Calculated properties

crystal; space group; theory; remark; density of states within about 0.4 eV of the Fermi level [states/eV per atom]; spin polarisation near the Fermi level [%]
Pu4SO3F4; I-42m; r2SCAN; doubtful; 0.830; 100